Simulation summary

HSE06//r2SCAN+rVV10 predicts that initially bare tetragonal SrTiO3(001), SrO-ended, after replacing 2.5 O per nm² by S (periodic surface cell, 1.21 nm² in area) has a shift of the vacuum level from the unmodified surface (against the potential deep in the slab) of 1.91 eV.